According to r2SCAN+rVV10, HfO2:Mg (Pca2₁, 6.25% cation-site substitution, 3.12% of O sites vacant for charge balance) ((001) epitaxial film, -2% biaxial strain, alloy modeled by one Hf30Mg2O62 SQS, polarization reversal of 32 formula units along the lowest path found without constraints) has a transition-state volume per cation of 32.09 Å³ and a calculated bandgap (at the transition state) of 4.8 eV.
At the r2SCAN+rVV10 level, Hf0.5Zr0.5O2:Ga (Pca2₁, 12.5% cation-site substitution, 3.12% of O sites vacant for charge balance) ((001) epitaxial film, 0% biaxial strain, alloy modeled by one Hf14Zr14Ga4O62 SQS, polarization reversal of 32 formula units along the lowest path found without constraints) shows a transition-state volume per cation of 33.24 Å³ and a calculated bandgap (at the transition state) of 4.2 eV.
According to r2SCAN+rVV10, Sn-substituted Pca2₁ Hf0.5Zr0.5O2, 6.25% of cation sites (in-plane cell vectors of the polar phase's (111) plane scaled by 0% biaxial strain, own orientation of lowest energy, one special quasi-random Hf15Zr15Sn2O64 cell) has a volume per cation of 33.49 Å³ and a σ_in-plane, mean (+ tensile, − compressive) of -0.2 GPa.
At the r2SCAN+rVV10 level, wurtzite GaN alloyed with Ca and Zr at 8.33% and 8.33% of the cation sites, respectively ((0001) film, 0% biaxial strain, Ga40Ca4Zr4N48 SQS cell, homogeneous polarization switching via the h-BN-like structure) shows a transition-state volume per cation of 23.15 Å³, a c/a ratio at the saddle point of 1.535 and a calculated bandgap (at the transition state) of 1.9 eV.
According to r2SCAN+rVV10, wurtzite ZnO with Na on 8.33% of the cation sites and compensating vacancies on 4.17% of the O sites (zero external stress, single Zn44Na4O46 SQS cell, lowest-lying free (unconstrained) switching path found, 48-f.u. cell) has a transition-state volume per cation of 24.46 Å³, a c/a ratio at the saddle point of 1.600 and a calculated bandgap (at the transition state) of 1.0 eV.
According to r2SCAN+rVV10, rock salt AlN with Be on 16.7% of the cation sites and Ti on 16.7% of the cation sites (stress-free, one quasi-random Al32Be8Ti8N48 cell) has a volume per cation of 16.72 Å³.
At the r2SCAN+rVV10 level, antipolar orthorhombic Hf0.5Zr0.5O2 (Pbca) with 6.25 cat.% La, 3.12 cat.% Ce and charge-compensating oxygen vacancies (1.56% of O sites) (zero stress, one Zr15Hf14La2CeO63 special quasirandom structure (SQS)) shows a volume per cation of 34.24 Å³.
At the r2SCAN+rVV10 level, wurtzite AlN alloyed with Mg and Hf at 8.33% and 8.33% of the cation sites, respectively ((0001) film, -1% biaxial strain, Al40Mg4Hf4N48 SQS cell, homogeneous polarization switching via the h-BN-like structure) shows a transition-state volume per cation of 19.33 Å³, a c/a ratio at the saddle point of 1.443 and a calculated bandgap (at the transition state) of 2.3 eV.
According to r2SCAN+rVV10, the tetragonal (P42/nmc) phase of Hf0.5Zr0.5O2 doped with K on 6.25% of cation sites, with 4.69% of the O sites vacant for charge compensation (zero stress, one Hf15Zr15K2O61 special quasirandom structure (SQS)) (remark: the tetragonal cell is distorted, and is tetragonal only on average) has a volume per cation of 33.72 Å³.
According to r2SCAN+rVV10, HfO2:Sc (Pca2₁, 12.5% cation-site substitution, 3.12% of O sites vacant for charge balance) (in-plane cell vectors of the polar phase's (111) plane scaled by -2% biaxial strain, own orientation of lowest energy, one special quasi-random Hf28Sc4O62 cell) has a volume per cation of 32.47 Å³ and a σ_in-plane, mean (+ tensile, − compressive) of -6.6 GPa.
At the r2SCAN+rVV10 level, ZrO2:(La,Nb) in the polar Pca2₁ phase, on 6.25% and 6.25% of cation sites respectively ((001)-oriented film at -2% epitaxial strain, biaxial, one Zr28La2Nb2O64 special quasirandom structure, uniform switching through the t-phase) shows a transition-state volume per cation of 33.64 Å³ and a calculated bandgap (at the transition state) of 3.7 eV.
According to r2SCAN+rVV10, Hf0.25Zr0.75O2:La (Pca2₁, 12.5% cation-site substitution, 3.12% of O sites vacant for charge balance) (zero stress, one Zr21Hf7La4O62 special quasirandom structure (SQS)) (remark: the polar phase is strongly distorted) has a volume per cation of 35.02 Å³ and an average polar anion displacement relative to the fluorite structure of 0.179 Å.
According to r2SCAN+rVV10, orthorhombic antipolar ZrO2 (space group No. 61, Pbca) containing scandium on 6.25% and molybdenum on 3.12% of its cation sites (zero stress, one Zr29Sc2MoO64 special quasirandom structure (SQS)) has a volume per cation of 33.43 Å³.
At the r2SCAN+rVV10 level, tetragonal (P42/nmc) Hf0.5Zr0.5O2 with Ta on 12.5% of the cation sites and N on 6.25% of the anion sites (stress-free, one quasi-random Hf14Zr14Ta4O60N4 cell) shows a volume per cation of 33.32 Å³.
According to r2SCAN+rVV10, polar orthorhombic (Pca21) HfO2 with Gd on 6.25% of the cation sites and compensating vacancies on 1.56% of the O sites ((001) film at -1% biaxial strain, one quasi-random Hf30Gd2O63 cell, uniform polarization reversal through the tetragonal structure) (remark: the tetragonal structure is distorted; 4f levels left out) has a transition-state volume per cation of 33.16 Å³ and a calculated bandgap (at the transition state) of 4.2 eV.
At the r2SCAN+rVV10 level, Pca21-phase ZrO2 with magnesium on 3.12% of its cation sites, 1.56% of its O sites vacant to compensate and a further 3.12% vacant without compensation (zero external stress, single Zr31MgO61 SQS cell, concerted ferroelectric switching via tetragonal geometry) shows a transition-state volume per cation of 33.82 Å³ and a calculated bandgap (at the transition state) of 1.6 eV.